Calculated properties

crystal & system & functional & remark & result \\
\hline
(101) surface of α-cristobalite SiO$_{2}$ with 4.9 Q³ silanols per nm² & reaction La-O-H* + TiCl4 → La-O-TiCl3* + HCl (next cycle's ligand exchange; following O-H* + LaCp3 → O-La(C5H5)2* + CpH and then O-La(C5H5)2* + H2O → O-La(C5H5)(OH)* + CpH and then O-La(C5H5)(OH)* + H2O → O-La(OH)2* + CpH; the grafted La is bonded to two O and two OH of the surface), 1.63 nm² cell & HSE06-D3(BJ)//r2SCAN+rVV10 & the starting surface has a lower form & calculated thin-slab E$_{g}$ including surface states prior to reaction 6.73 eV; vacuum-referenced highest occupied level of the unreacted slab -7.95 eV; slab LUMO energy relative to vacuum before the reaction step -1.23 eV; calculated gap between the highest occupied and lowest unoccupied levels of the thin slab at the transition state (surface states included) 3.99 eV; calculated thin-slab E$_{g}$ including surface states after reaction and desorption of any gaseous byproduct 5.11 eV; vacuum-referenced highest occupied level of the reacted slab once any volatile product has desorbed -8.50 eV \\
a-Si$_{3}$N$_{4}$ with 4.3 NH$_{2}$/nm² and 4.3 NH/nm² & etch step (*N)SiF3 + HF(g) + H2O(g) → *NH + H2O(g) + SiF4(g) (HF breaking the last Si-N back bond, with H2O as the proton's relay; once the site has reacted with 2 HF), at the Si that starts bonded to F at 1.57, F at 1.58, F at 1.59 and N at 1.68 Å, whose 1.68 Å bond breaks, 1.16 nm² cell & HSE06-D3(BJ)//r2SCAN+rVV10 & its edge-sharing tetrahedra may be unusually reactive; one patch of a glass that a learned potential made; one site of one small amorphous model; the reference surface relaxed to a lower form; the surface is metastable, as it has a lower form & calculated E$_{g}$ (thin slab with surface states, after the step, any gaseous product desorbed) 4.64 eV; vacuum-referenced energy of the slab's highest occupied state after reaction and desorption of any volatile product -5.45 eV; lowest unoccupied eigenvalue of the reacted slab, referenced to the vacuum level, with no gas-phase products present -0.80 eV \\